DFT results

clean W(110) single-crystal surface, ordered monolayer of the carboxylic acid C12H24O3 (R-COOH → RCOO* + ½ H2, R = 11-hydroxyundecyl) by rev-vdW-DF2 (remark: not checked against measurements; a small difference, which magnifies errors; at one density or more, a carboxylate has bent over, and binds through its carbon too) -> reaction energy per added molecule (on going from 3.54 to 4.04 per nm², negative if favourable) -2.1 eV
clean (111) facet of Cu, inhibitor layer of butylsilane (bound by SiH3(nBu) → SiC4H11* + ½ H2), 1.48 nm² surface unit cell by RPBE//r2SCAN+rVV10 (remark: r2SCAN+rVV10 missed its lab check on layers' densities and losses; a denser layer of further products may form) -> reaction energy per added molecule (from 5.4 to 6.1 per nm²) 1.44 eV
a-SiO₂ (4.1 OH/nm²), inhibitor layer of 2,2,6,6-tetramethyl-3,5-heptanedione (enol) (bound by Hthd + OH* → C11H19O2* + H2O), 1.45 nm² surface unit cell by HSE06-D3(BJ)//r2SCAN+rVV10 (remark: r2SCAN+rVV10 missed its lab check on layers' densities and losses; one patch of a glass that a learned potential made; the slab has a lower form) -> reaction energy per added molecule (from 0 to 0.7 per nm²) -0.36 eV
clean TiO₂ anatase (101), ordered monolayer of the carboxylic acid C9H18O2 (R-COOH → RCOO* + H*, R = octyl, H* on a surface anion) by r2SCAN+rVV10 on rev-vdW-DF2 geometries (remark: not checked against measurements; a small difference, which magnifies errors; at one density or more, protons moved, so the layer isn't quite the equation's product) -> reaction energy per added molecule (on going from 2.58 to 3.45 per nm², negative if favourable) -1.8 eV, reaction energy per added molecule (on going from 3.45 to 5.17 per nm², negative if favourable) -1.8 eV
bare α-Al2O3(0001), ordered monolayer of the phosphonic acid C6H6F9O3P (R-PO(OH)2 → RPO3H* + H*, R = 1H,1H,2H,2H-perfluorohexyl, H* on a surface anion) by BEEF-vdW on rev-vdW-DF2 geometries (remark: not checked against measurements; a small difference, which magnifies errors; at one density or more, protons moved, so the layer isn't quite the equation's product; at one density or more, includes a rearrangement of the surface) -> reaction energy per added molecule (on going from 2.04 to 2.56 per nm², negative if favourable) -4.3 eV, reaction energy per added molecule (on going from 2.56 to 3.41 per nm², negative if favourable) -2.1 eV
bare Mo(110), inhibitor layer of benzotriazole (bound by benzotriazole → C6H5N3*), 1.54 nm² cell by rev-vdW-DF2//r2SCAN+rVV10 (remark: r2SCAN+rVV10 missed its lab check on layers' densities and losses; sensitive to the site) -> reaction energy per added molecule (from 0 to 0.7 per nm²) -5.77 eV, reaction energy per added molecule (from 0.7 to 1.3 per nm²) -5.57 eV, reaction energy per added molecule (from 1.3 to 2 per nm²) -5.38 eV, reaction energy per added molecule (from 2 to 2.6 per nm²) -2.39 eV
clean Ru(0001) single-crystal surface, ordered monolayer of the carboxylic acid C9H18O2 (R-COOH → RCOO* + ½ H2, R = octyl) by BEEF-vdW on rev-vdW-DF2 geometries (remark: not checked against measurements; a small difference, which magnifies errors) -> reaction energy per added molecule (on going from 3.97 to 4.54 per nm², negative if favourable) -1.5 eV, reaction energy per added molecule (on going from 4.54 to 5.29 per nm², negative if favourable) -1.1 eV
a-HfO₂ (6.7 OH/nm²), inhibitor layer of aniline (bound by aniline + OH* → C6H6N* + H2O), 1.19 nm² surface unit cell by ωB97M-V//r2SCAN+rVV10 (remark: r2SCAN+rVV10 missed its lab check on layers' densities and losses; one patch of a glass that a learned potential made) -> reaction energy per added molecule (from 0 to 0.8 per nm²) 0.19 eV, reaction energy per added molecule (from 0.8 to 1.7 per nm²) 0.17 eV, reaction energy per added molecule (from 1.7 to 2.5 per nm²) 0.21 eV, reaction energy per added molecule (from 2.5 to 3.3 per nm²) 0.26 eV
Si(111) surface whose outermost atoms are each bonded to one terminal H, ordered monolayer of the alkene C6H12 (Si-H* + R-CH=CH2 → Si-CH2CH2R*, R = butyl) by BEEF-vdW on rev-vdW-DF2 geometries (remark: not checked against measurements; a small difference, which magnifies errors) -> reaction energy per added molecule (on going from 3.13 to 3.91 per nm², negative if favourable) -1.2 eV, reaction energy per added molecule (on going from 3.91 to 5.21 per nm², negative if favourable) 0.5 eV
amorphous WO₃ with 4.1 OH/nm² (model of the native oxide on W), inhibitor layer of butanethiol (bound by BuSH + OH* → C4H9S* + H2O), 1.46 nm² surface unit cell by r2SCAN+rVV10 (remark: this method missed its lab check on layers' densities and losses; one patch of a glass that a learned potential made; this layer may not form) -> reaction energy per added molecule (from 0 to 0.7 per nm²) -0.11 eV, reaction energy per added molecule (from 0.7 to 1.4 per nm²) 0.02 eV, reaction energy per added molecule (from 1.4 to 2 per nm²) 0.08 eV, reaction energy per added molecule (from 2 to 2.7 per nm²) 0.30 eV, reaction energy per added molecule (from 2.7 to 3.4 per nm²) 0.39 eV
bare TiN(100), inhibitor layer of benzenethiol (bound by PhSH → C6H5S* + ½ H2), 1.78 nm² cell by rev-vdW-DF2//r2SCAN+rVV10 (remark: r2SCAN+rVV10 missed its lab check on layers' densities and losses) -> reaction energy per added molecule (from 0 to 0.6 per nm²) -1.83 eV, reaction energy per added molecule (from 0.6 to 1.1 per nm²) -1.88 eV, reaction energy per added molecule (from 1.1 to 1.7 per nm²) -1.90 eV, reaction energy per added molecule (from 1.7 to 2.2 per nm²) -1.99 eV, reaction energy per added molecule (from 2.2 to 2.8 per nm²) -0.90 eV, reaction energy per added molecule (from 2.8 to 3.4 per nm²) -0.97 eV
bare Cu2O(111), ordered monolayer of the sulfonic acid C6H6O3S (R-SO3H → RSO3* + H*, R = phenyl, H* on a surface anion) by optB88-vdW on rev-vdW-DF2 geometries (remark: not checked against measurements; a non-stoichiometric surface may be more stable; a small difference, which magnifies errors; at one density or more, not every molecule is bonded to the surface; at one density or more, protons moved, so the layer isn't quite the equation's product; at one density or more, includes a rearrangement of the surface) -> reaction energy per added molecule (on going from 3.23 to 4.84 per nm², negative if favourable) -1.0 eV